C in place of O near the interface of amorphous SiO2 atop amorphous InGaZnO4 in model 2 (3.4 Å into the amorphous InGaZnO4 from interface 2) was studied in r2SCAN (remark: one site in one model; the glass itself may hold the carrier; includes a wider rearrangement of the stack; an unsure charge correction; its depth differs with its charge; the same calculation in HSE06 missed its lab check), where its E_t − E_v (+6/+4), a-InGaZnO4 equals 1.44 eV.